Calculated properties

Task: estimate the HSE06 result for K<sub>2</sub>CuP (space group P3<sub>1</sub>21).
Answer: calculated minimum vertical gap between the valence and conduction bands 1.86 eV, density 2.53 g/cm^3 and E<sub>compound</sub> − E<sub>competing</sub> phases 109 meV/atom